Calculated properties

compound; space group; case; functional; remark; result
tetragonal LaPt2Zn2; #123; neutral interstitial zinc (Zn_{i}), 30-atom cell; r²SCAN; -; greatest distance moved by any host atom 1.163 Å
rhombohedral Zr3Ag3S8; #166; lithium replacing silver (Li_{Ag}) (6-fold site), 1 in 6; TM; doubtful: it includes the strain energy of another functional's geometry; ΔE_sub -2.4 eV
Hf2ZrSnSe8; P2/m; S substituting for Se (site 2 of 4), 1 in 16; MACE-MPA-0 (machine-learned potential); doubtful: it includes the strain energy of another functional's geometry; ΔE_sub -0.2 eV
trigonal Y3Pd2Sn3; #157; platinum replacing palladium (Pt_{Pd}), 1 in 6; r²SCAN; -; "cell parameter a 7.635 Å; lattice constant c 3.726 Å; mean dopant–neighbour distance over the 9 closest atoms 2.948 Å; relative variation of the volume per atom -0.018 %"